Simulation summary

NaSrGeNbO6 [F-43m] | DD-PBE0 | computed energy band gap 5.1 eV
Ir2B3 [P63/mmc] | LDA | computed energy band gap 0.0 eV
RuAgCu2 [P2/m] | r²SCAN | computed energy band gap 0.0 eV
BeCd2HgS4 [I-42m] | HSE06 | computed energy band gap 2.2 eV
Hf2PdSi2 [P4/mbm] | BEEF-vdW | computed energy band gap 0.0 eV
Fe2PbSi [P4/mmm] | WC | computed energy band gap 0.0 eV
ordered Ga2.5Al0.5NAs2 [Cm], +3% uniaxial deformation along [001], cell otherwise fixed | r²SCAN | computed energy band gap 0.0 eV
Ag2Sb2MnSe6 [C2/c] | HSE06 | computed energy band gap 0.0 eV
Pb3CdSSe3 [P4mm], -1% biaxial strain in the (001) plane | r²SCAN (remark: doubtful: the k-mesh, or the interpolation on it, may be too coarse) | computed energy band gap 0.0 eV
ordered GaP0.5Sb0.5 [P3m1], P3m1 chemical order, 50% hetero-pairs | HISS+SOC (remark: doubtful: so small a gap may close between the k-points) | computed energy band gap 0.0 eV
Sr3Ca3HfO8 [C2/m], +2% [001] uniaxial strain | HSE06 | computed energy band gap 5.4 eV
CsRbSn2O3 [R-3m] | rSCAN | computed energy band gap 1.4 eV